When a surface Ti atom (bonded to 5 N, and to O of the adsorbate; 0.2 Å above the adsorbate-free surface's top heavy atom) beside intact adsorbed OH on bare TiN(100) (coverage 0.86 per nm²) is calculated with RPBE ΔSCF on r2SCAN+rVV10 geometries (remark: its lab check passed, but had no case like this), the Ti 2p3/2 binding energy shift relative to the substrate peak is 0.74 eV. We ran PBEsol ΔSCF on r2SCAN+rVV10 geometries on a surface Ti atom (bonded to 8 Si, and to Cl of the adsorbate; level with the adsorbate-free surface's top heavy atom; one of 3 alike) beside intact adsorbed Si2Cl6 on bare C54-TiSi2(001) (coverage 0.64 per nm²) (remark: its lab check passed, but had no case like this; the thin slab distorts; the surface is metastable, as it has a lower form; partly dissociated, with a bond stretched by over 18%; at best metastable, as a reacted form is lower; a bond of the surface opens) and found that its Ti 2p3/2 binding energy shift relative to the substrate peak is 0.54 eV.